Within r²SCAN+rVV10, Ge2SiSn5 (Cmm2) (remark: doubtful: it includes the strain energy of another functional's geometry) is found to have an energy of mixing from GeSi3 and GeSn3 in the Cmme structure of 46.88 meV/atom.
Tl2Ti2O7 (C2/m) was studied in PBEsol, where its electron effective mass equals 0.75 m_e.
FeNiSb (P-62m) was studied in r²SCAN+rVV10 (remark: not the ground state), where its density of states within about 0.4 eV of the Fermi level equals 0.609 states/eV per atom, its spin polarisation near the Fermi level equals -31.56 % and its largest spin moment on one atom equals 2.907 μB.
Within r2SCAN, Ag2Au3 (C2/m) (+1.2% biaxial strain parallel to (001)) is found to have a lattice constant a of 9.743 Å, a lattice constant b of 2.946 Å, a lattice constant c of 7.099 Å, a density of 15.28 g/cm³, a mean distance to the nearest neighbour of 2.886 Å and a shortest distance from Ag to its first shell of neighbours of 2.898 Å.
CuGePt2 (Cmmm) was studied in r2SCAN, where its volume equals 14 Å³/atom.
LiCuGa2Se4 (I-4) was studied in LDA, where its computed band gap equals 0.9 eV.
Within rigid-ion Morse (force field), O5Sc2Ti (Cmc21) is found to have a lowest optical phonon at the zone centre (negative if imaginary) of 110.6 cm⁻¹.
Within MACE-MPA-0 (machine-learned potential), Al2Ir2La (I4/mmm) is found to have a lowest optical phonon at the zone centre (negative if imaginary) of 79.14 cm⁻¹.
HfZrSn2As2 (P4mm) was studied in optB88-vdW, where its volume equals 22 Å³/atom.
Within r2SCAN, C2Sc2Ti (C2/c) is found to have a formation energy of -0.8 eV/atom.
Within HSE06, Be2CdTe6Zn3 (P3m1) is found to have a volume of 28 Å³/atom.
Within r2SCAN, B2InNSb2 (Cm) (remark: without LO-TO splitting) is found to have a highest zone-center phonon of 943 cm-1.
CaCl2Cs2I2 (I4/mmm) was studied in LDA, where its computed band gap equals 4.0 eV.
Ba3Fe2O9Pb (P-3m1) was studied in PET-OMat-S (machine-learned potential) (remark: not the ground state), where its elastic constant C44 equals 64.47 GPa, its Poisson's ratio (Hill average) equals 0.239, its longitudinal speed of sound in a polycrystal equals 5.320 km/s, its transverse speed of sound in a polycrystal equals 3.114 km/s and its elastic Debye temperature equals 425.1 K.
Nb2S8SnTi (P-1) was studied in r²SCAN+D3(BJ), where its volume equals 21 Å³/atom.
Within HSE06, AcF6Ga (R-3m) is found to have a formation energy of -3.6 eV/atom.
Cd3MgSeTe3 (R3m) (under +2.4% shear between [11-20] and [0001]) was studied in HSE06, where its computed smallest direct gap equals 1.629 eV, its energy relative to the unstrained cell equals 0.780 meV/atom and its shear stress equals 0.314 GPa.
Within r2SCAN, Cd3Se4Zn (R3m) (pressurized to 3 GPa) is found to have a volume of 26 Å³/atom.
Within PBEsol, AgZn2Zr (Fm-3m) (remark: without LO-TO splitting) is found to have a highest zone-center phonon of 215 cm-1.
Within r2SCAN, Mo2TiV (F-43m) is found to have a formation energy of -0.1 eV/atom.
Ca3F8Hg (Pm-3m) was studied in mBEEF, where its energy of mixing from CaF2 and HgF2 in the Fm-3m structure equals 0.281 meV/atom.
Within PBEsol, BBiS4Sr (C2/m) is found to have a formation energy of -0.9 eV/atom.
AlBP2 (P-4m2) (pressurized to 8 GPa) was studied in PBEsol, where its volume equals 15 Å³/atom.
Within HISS, Hf3S6Se4Zr2 (P3m1) is found to have a computed band gap of 1.2 eV.
Within evGW@r²SCAN, Te2Se (R3m) (-1.2% biaxial strain in the (0001) plane) is found to have a computed band gap of 0.8 eV.
BaI6K2Sr (R3) (-0.5% biaxial strain parallel to (0001)) was studied in TASK, where its computed band gap equals 6.5 eV.
Within GW (G₀W₀@r²SCAN), AsCdGaS (R3m) is found to have a computed band gap of 1.6 eV.
Cu4GaSc (Cmmm) (using the YCu4Ga cell parameters) was studied in LDA (VWN), where its density of states within about 0.2 eV of the Fermi level equals 0.551 states/eV per atom.
Br2ClInMg (P4/mmm) was studied in MACE-MPA-0 (machine-learned potential), where its volume equals 29 Å³/atom.
Within r²SCAN+SOC, Mo2Ru3Ir2Rh (Amm2) is found to have a formation energy of -0.2 eV/atom.
Within HSEsol, HfSe6Te2Zr3 (P3m1) (+1.5% biaxial strain parallel to (0001)) is found to have a computed smallest direct gap of 0.682 eV.
Within MACE-MPA-0 (machine-learned potential), CaN2O2Sc2Sr (Pm) is found to have a lowest optical phonon at the zone centre (negative if imaginary) of 83.51 cm⁻¹.